According to r2SCAN meta-GGA, MgTlLiF6 in P42nm, no. 102 has an electric field gradient (EFG) V_zz at lithium nuclei of -0.037 ×10²¹ V/m², an asymmetry parameter of the electric field gradient at Li of 0.28, a magnitude of e²qQ/h at the Li site of 0.035 MHz, a max. NQR freq. (Li) of 0.018 MHz, an electric field gradient (EFG) V_zz at thallium nuclei of 11.1 ×10²¹ V/m² and an asymmetry parameter of the electric field gradient at Tl of 0.57.
At the r2SCAN+rVV10 level, CsTlRe2O8 in P-3m1 shows an electric field gradient (EFG) V_zz at cesium nuclei of -12.1 ×10²¹ V/m², an asymmetry parameter of the electric field gradient at Cs of 0.00, a magnitude of e²qQ/h at the Cs site of 1.00 MHz, a max. NQR freq. (Cs) of 0.215 MHz, an electric field gradient (EFG) V_zz at thallium nuclei of -8.28 ×10²¹ V/m² and an asymmetry parameter of the electric field gradient at Tl of 0.00.